Simulation summary

Al₆As₂PSb₃ (P31m, no. 157), neutral As vacancy, calculated in a cell of 36 atoms / HSE06 hybrid DFT / largest atomic spin magnetic moment 0.054 Bohr magnetons
ordered Si₁.₅Ge₀.₅C (I4̄m2, no. 119), (100)-oriented surface, slab thickness = 9.8 Å / PET-OMAD-S (machine-learned potential) / surface formation energy 1.30 J/m^2
C (C2/m, no. 12), neutral C vacancy (site 1 of 2), 36-atom host supercell, chemical potentials taken from the elemental phases / DFT-LDA (remark: doubtful: it includes the strain energy of another functional's geometry) / energy of formation 8.17 eV
Al₃La, (0001) surface slab, roughly 9 angstroms thick / GGA-PBE (remark: doubtful) / density of states N(E) averaged over approximately EF ± 0.2 eV 0.559 states/eV per atom
NiFeB₂ (I4̄m2, no. 119), neutral Fe vacancy, calculated in a cell of 32 atoms / GGA-PBEsol / mean radial shift ⟨Δr⟩ of the defect's first neighbours (negative if inward) -0.001 Å / largest host-atom relaxation distance 0.091 Å
ordered WS₁.₅Te₀.₅ (Pmn2₁, no. 31), atomically thin sheet, N = 2 layers / DFT-LDA (remark: doubtful) / ionisation energy 5.99 eV
Ge₇C (Cm, no. 8), Al at the Ge position (site 6 of 7), 3.57% Al doping / GFN1-xTB (tight binding) (remark: doubtful: this method may have relaxed the cell to another structure than the given one) / density of states N(E) averaged over approximately EF ± 0.4 eV 0.231 states/eV per atom
SnTiS₃Se (P3m1, no. 156) / PBE+D3(BJ) / cell length a 3.554 Å / lattice constant c 11.69 Å